monoclinic YMnW2O8 (No. 3) by r2SCAN+U (remark: the magnetic order is undecided) -> largest atomic magnetic moment 4.20 μ_B, saturation magnetic polarisation Js 0.33 T, energy advantage of parallel spin alignment over the best alternative arrangement -7 meV per magnetic atom
cubic MgTaIr2 (No. 225) by r2SCAN -> largest atomic magnetic moment 0.45 μ_B, saturation magnetic polarisation Js 0.18 T, unsigned degree of spin polarisation at EF 57 %, energy advantage of parallel spin alignment over the best alternative arrangement 16 meV per magnetic atom
monoclinic HfV3O9 (No. 9) by r2SCAN+U (remark: the magnetic order is undecided) -> largest atomic magnetic moment 0.58 μ_B, saturation magnetic polarisation Js 0.05 T, energy advantage of parallel spin alignment over the best alternative arrangement 0.0 meV per magnetic atom
orthorhombic Ca3Ni2O7 (No. 36) by r2SCAN+U (remark: the magnetic order is undecided) -> largest atomic magnetic moment 0.61 μ_B, saturation magnetic polarisation Js 0.00 T, unsigned degree of spin polarisation at EF 100 %, energy advantage of parallel spin alignment over the best alternative arrangement 2 meV per magnetic atom
orthorhombic Li2NiSiO4 (No. 31) by r2SCAN+U -> largest atomic magnetic moment 1.66 μ_B, saturation magnetic polarisation Js 0.00 T, energy advantage of parallel spin alignment over the best alternative arrangement -7 meV per magnetic atom
triclinic Ba8LaCr7F40 (No. 1) by r2SCAN+U (remark: the magnetic order is undecided) -> largest atomic magnetic moment 2.38 μ_B, saturation magnetic polarisation Js 0.04 T, energy advantage of parallel spin alignment over the best alternative arrangement -1 meV per magnetic atom
TlFe(BO3)2 (R-3) by r2SCAN+U -> largest atomic magnetic moment 4.07 μ_B, saturation magnetic polarisation Js 0.00 T, energy advantage of parallel spin alignment over the best alternative arrangement -13 meV per magnetic atom
hexagonal Mn10Sn3Ge3 (No. 189) by r2SCAN -> largest atomic magnetic moment 3.69 μ_B, saturation magnetic polarisation Js 1.53 T, unsigned degree of spin polarisation at EF 32 %, energy advantage of parallel spin alignment over the best alternative arrangement 15 meV per magnetic atom
Ba8Cu8O19 (P1) by r2SCAN (remark: the magnetic order is undecided) -> largest atomic magnetic moment 0.50 μ_B, saturation magnetic polarisation Js 0.04 T, unsigned degree of spin polarisation at EF 71 %, energy advantage of parallel spin alignment over the best alternative arrangement -2 meV per magnetic atom
rhombohedral NiHfF6 (No. 148) by r2SCAN+U -> largest atomic magnetic moment 1.77 μ_B, saturation magnetic polarisation Js 0.00 T, energy advantage of parallel spin alignment over the best alternative arrangement -1 meV per magnetic atom
triclinic VSe5 (No. 2) by r2SCAN+rVV10 -> largest atomic magnetic moment 1.47 μ_B, saturation magnetic polarisation Js 0.00 T, unsigned degree of spin polarisation at EF 0.00 %, energy advantage of parallel spin alignment over the best alternative arrangement -8 meV per magnetic atom
cubic Ba12Si3O5 (No. 230) by r2SCAN+rVV10 (remark: the magnetic order is undecided) -> largest atomic magnetic moment 0.02 μ_B, saturation magnetic polarisation Js 0.02 T, unsigned degree of spin polarisation at EF 60 %